Computed values

According to r2SCAN meta-GGA, a (101) film of Cu2V (thickness ≈ 10 Å, indexed as {331} in the underlying cubic cell, Au substituted for the outermost Cu) has a density of states within about 0.2 eV of the Fermi level of 0.775 states/eV per atom, a spin polarisation near the Fermi level of -0.66 % and a largest spin moment on one atom of 1.419 μB.